Computed values

With PET-OMat-S (machine-learned potential), we obtain for cubic ZrFe2O4 (Fd-3m) a volume of 13 Å³/atom.
With PBE+D3(BJ), we obtain for rhombohedral MoNbS4 (R3m) a formation energy of -1.1 eV/atom.